| Crystal | Symmetry | System | Theory | Remark | Result |
|---|---|---|---|---|---|
| AuTa₈(110) surface | I4/mmm | thickness t = 13.6 Å | r²SCAN | - | average nearest-neighbor distance ⟨dNN⟩ 2.815 angstrom; vertical distance between the film's topmost and bottommost nuclei 11.29 angstrom; smallest interatomic separation 2.787 angstrom |
| FeVSb(11-20) surface | P6₃/mmc | thickness t = 4.3 Å | GGA-PBEsol | doubtful | electronic density of states near the Fermi level (within about 0.2 eV) 1.140 states/eV per atom; spin polarization near the Fermi level -16.60 %; largest local spin magnetic moment μ_spin 2.012 μ_B |
| Ba₄SbS₂ | Cmcm | - | r²SCAN | - | atomic volume 39 Å³ per atom |
| Ti2Pt2Se5Te3 | P3m1 | neutral Se vacancy (site 4 of 5), 36-atom cell | rVV10 | - | electronic density of states near the Fermi level (within about 0.4 eV) 0.562 states/eV per atom; spin polarization near the Fermi level 7.88 %; total magnetic moment per cell 0.506 μ_B; largest local spin magnetic moment μ_spin 0.169 μ_B |